DFT (PBE) gives a w-BN(11-20) slab in P63mc (d_slab = 12.8 Å) a calculated energy band gap of 4.03 eV. Experiment gives bulk BN (hexagonal, P63/mmc) a band gap of 5.95 eV. SCAN gives a neutral S vacancy (V(S)) in MnS2 in Pa-3 (24-site supercell) a density of states within about 0.4 eV of the Fermi energy of 0.402 states/eV per atom, a spin polarisation of the electronic states near the Fermi level of -59.08 %, a net spin magnetization integrated over the cell of 14.08 μ_B and a largest single-site spin moment (m_max) of 2.819 μ_B. DFT (PBE) predicts that a CaMgH4(100) slab in P21/m (d_slab = 11.5 Å) has an IP of 5.82 eV. r2SCAN meta-GGA gives a neutral Hg vacancy (V(Hg)) (next to 1 Se and 3 Te) in CdHg2SeTe2 in P3m1 (24-atom supercell, referenced to the pure elements) (remark: doubtful: it includes the strain energy of another functional's geometry) an energy of formation of 1.48 eV.